Computed values

r²SCAN+rVV10//rev-vdW-DF2 run on the reaction COOH* → CO* + OH* on Si-terminated MnP-type RhSi(011) (axes b < a < c) (remark: not checked against measurements) finished: ΔEr (each adsorbed species calculated separately) = -0.83 eV
HSE06-D3(BJ)//r²SCAN+rVV10 run on otherwise uncovered Si(001)-2×1 surface, one P atom buried just below the reacting site, reaction H* + H* → H2(g) (recombinative desorption) at the two atoms of one dimer (Si-H and Si-H), surface supercell of 2.36 nm² (remark: not checked against measurements; its electronic state is in doubt) finished: energy change of reaction, final state = separated products = 2.15 eV, energy of reaction to the adsorbed products (desorption not included) = 2.04 eV, desorption energy E_des (gaseous product) = 0.12 eV